1. OSiO adsorbed on Rh(111): rev-vdW-DF2 closest O(ads)–Rh(surf) contact 2.12 Å, closest Si(ads)–Rh(surf) contact 2.31 Å, O–Si bond distance in the adsorbate 1.62 Å